| crystal | theory | remark | result |
|---|---|---|---|
| C-type Tm2Si2O7 | HSE06 | 4f levels left out | calculated lowest direct bandgap 6.75 eV |
| tetragonal MoO2 | PBEsol+DMFT at 600 K | - | relative DMFT spectral weight of the magnetic ions at the poorer gap edge (taken as 0 for no gap or a gap set by a wide band) 0.0 % |